Calculated properties

DFT (LDA) predicts that (Y, H) co-doped anatase TiO<sub>2</sub> (1 Y_Ti + 1 H_i in 16 f.u.) (most stable configuration found, fully relaxed, Pm symmetry, ideal anatase axes, a ≤ b) (remark: the same calculation in r2SCAN+rVV10 missed its lab check; the cell is polar, so this may be a frozen ferroelectric's response; its symmetry isn't settled) has a soft-mode frequency along a of 16 cm-1, a soft-mode frequency along b of 252 cm-1, a soft-mode frequency along c of 286 cm-1, a soft-mode share of the ionic permittivity along a of 0.42, a soft-mode share of the ionic permittivity along b of 0.35 and a soft-mode share of the ionic permittivity along c of 0.11.